Computed values

orthorhombic Sn7TiO16 (Immm, orthorhombic), N-for-O substitution, Wyckoff position 8l (0, 0.19, 0.12) | r²SCAN with HSE06 band edges (remark: further charges may be stable) | spectral width of the emission at T = 300 K (h⁺ capture, initial q = -1) 0.66 eV
beta-gallium(III) oxide (C2/m, monoclinic), S-vacancy pair (S_{O}–V_{O}) | HSE06 | pair binding energy for EF at midgap (> 0 is attractive) 0.55 eV | pair binding energy for EF at the CBM (> 0 is attractive) 0.07 eV | pair binding energy for neutral defects (> 0 is attractive) 0.07 eV
FeSi-type OsSi (P213), (111) surface, ending in half a plane of Os over Si, from the bulk band edges | r2SCAN | ionisation energy 5.18 eV
YB3O6 (Ibam), N on O's site, site 16k at 0.15 0.4 0.15, in the growth that favours it most | r²SCAN with HSE06 band edges | midgap formation energy 1.81 eV
orthorhombic CuYBaTe3 (Cmcm, orthorhombic), La-for-Ba substitution, in the growth regime where the defect forms most readily | r²SCAN+rVV10 with HSE06 band edges | formation energy in the +1 charge state with the Fermi level at the valence band maximum -0.18 eV | formation energy in the 0 charge state with the Fermi level at the valence band maximum 0.95 eV
SnGe7 (P-43m), (100) surface, ending in half a plane of Ge over 2 Ge and SnGe | r2SCAN | surface energy γ 1.02 J/m²
alpha-tin monoxide, Ga-Na pair (Ga_{Sn}–Na_{Sn}) | r2SCAN | metastable (0/-) level relative to the valence band maximum 0.19 eV | metastable (-/2-) level relative to the valence band maximum 0.19 eV
AgHg2AlS4 (I-42m), Hg on Ag's site | r²SCAN with HSE06 band edges | (+/0) level relative to the valence band maximum 1.56 eV | (+/0) level's depth below the conduction band minimum 0.01 eV
InGeAsS (P3m1) | HSE06 | calculated band gap of the monolayer 2.32 eV
tetragonal GaInN2 (I-42d, tetragonal), H interstitial, in the growth regime where the defect forms most readily | r²SCAN with HSE06 band edges | midgap formation energy 0.62 eV
Ca2MgWO6 (P21/c), Mg on W's site | r²SCAN with HSE06 band edges (remark: further charges may be stable) | zero-phonon transition energy for electron capture by the q = -1 defect 2.79 eV | reorganisation energy λ for electron capture by a centre of charge -1 0.72 eV | mean phonon energy ħω for electron capture at q = -1 53 meV | S (Huang–Rhys, lower bound) for e⁻ capture at q = -1 13.5 | classical CC-diagram barrier to nonradiative electron trapping by a defect of charge -1 1.50 eV | emission peak energy for radiative electron capture in charge state -1 2.07 eV
scheelite LuNbO4 (I41/a), interstitial O, in the growth that favours it most | r²SCAN with HSE06 band edges | formation energy in the +2 charge state with the Fermi level at the valence band maximum 1.06 eV | formation energy in the +1 charge state with the Fermi level at the valence band maximum 1.86 eV | formation energy in the 0 charge state with the Fermi level at the valence band maximum 2.85 eV | formation energy in the -1 charge state with the Fermi level at the valence band maximum 5.51 eV | formation energy in the -2 charge state with the Fermi level at the valence band maximum 7.94 eV
scheelite-type strontium chromate, vacancy on the O sublattice | HSE06 (remark: further charges may be stable) | (2+/+) level relative to the valence band maximum 2.21 eV | (2+/+) level's depth below the conduction band minimum 1.64 eV | (+/0) level relative to the valence band maximum 3.45 eV | (+/0) level's depth below the conduction band minimum 0.40 eV
monoclinic Al2InAs3 (Cc, monoclinic), O-for-As substitution, Wyckoff site 4a, x = 0.14, y = 0.09, z = 0.39 | r²SCAN+rVV10 with HSE06 band edges | zero-phonon transition energy for electron capture by the q = +1 defect 1.06 eV | reorganisation energy λ for electron capture by a centre of charge +1 0.53 eV | mean phonon energy ħω for electron capture at q = +1 18 meV | S (Huang–Rhys, lower bound) for e⁻ capture at q = +1 29.4 | classical CC-diagram barrier to nonradiative electron trapping by a defect of charge +1 0.13 eV | emission peak energy for radiative electron capture in charge state +1 0.52 eV
orthorhombic AgLaBaSe2S (Cmcm, orthorhombic), N-for-Se substitution | r²SCAN+rVV10 with HSE06 band edges (remark: further charges may be stable) | emission FWHM at 300 K for electron capture in charge state 0 0.37 eV
monoclinic Na2K4Si6O15 (C2/c, monoclinic), K self-interstitial | r²SCAN with HSE06 band edges (remark: further charges may be stable) | number of singly occupied orbitals in the +1 charge state 0.00 | number of singly occupied orbitals in the 0 charge state 1
NbBr4 (C2/m), (100) surface, ending in Br over Br and 2 Br, from the bulk band edges | HSE06 | electron affinity 4.96 eV
monoclinic AgP2 (silver diphosphide) (P21/c, monoclinic), (1 0 0) slab, terminated by Ag over P, from the bulk band edges | HSE06 | electron affinity 2.81 eV
orthorhombic PtOF2 (Pca21, orthorhombic), Cl-for-O substitution | r²SCAN+rVV10 with HSE06 band edges (remark: further charges may be stable) | spectral width of the emission at T = 300 K (h⁺ capture, initial q = 0) 0.27 eV
C14 Mg2Y, (0001) slab, terminated by half a layer of Y over 3 Mg | r2SCAN | E_vac − EF 3.04 eV
monoclinic HfSc5N4 (C2/m, monoclinic), (2 0 -1) slab, terminated by half a layer of Sc over 2 N | r2SCAN | surface energy γ 2.08 J/m²
Ag2Zn0.25Fe0.75SiS4 (Pc, monoclinic), statistically disordered mixed crystal | r2SCAN | mean abs. μ_spin in Fe spheres 3.26 μB
monoclinic PdTa2S6 (C2/m, monoclinic), Mn-for-Ta substitution, in the growth regime where the defect forms most readily | r²SCAN+rVV10 with HSE06 band edges (remark: further charges may be stable) | midgap formation energy 1.32 eV
orthorhombic Ti3CO2 (Fddd, orthorhombic), (0 0 1) slab, terminated by half a layer of Ti2O2 over Ti2CO | r2SCAN | E_vac − EF 2.88 eV